Calculated properties

HSE06 run on near-interface oxygen vacancy in a-Al₂O₃/a-InGa₃Zn₂O₈, a-InGa₃Zn₂O₈ side, 6.5 Å from interface 2, local coordination 1 Ga + 2 In + 1 Zn (remark: one site in one model; a metastable level; the glass itself may hold the carrier; this method missed its lab check) finished: +1/0 trap level above the valence band edge of amorphous InGa₃Zn₂O₈ = 2.04 eV, thermodynamic transition level (+1/0), energy below the conduction band minimum of amorphous InGa₃Zn₂O₈ = 0.82 eV, +1/0 trap level above the valence band edge of amorphous Al₂O₃ = 1.62 eV, thermodynamic transition level (+1/0), energy below the conduction band minimum of amorphous Al₂O₃ = 3.82 eV
TASK run on near-interface oxygen vacancy in a-HfO₂/a-InGa₃Zn₂O₈, interface 2, depth 5.5 Å into a-HfO₂, 4 hafnium neighbors (remark: one site in one model; a nearby site is lower; a lower state of another sort isn't counted; a lower structure may be missing; the same calculation in HSE06 missed its lab check) finished: +2/+1 trap level above the valence band edge of amorphous InGa₃Zn₂O₈ = 2.55 eV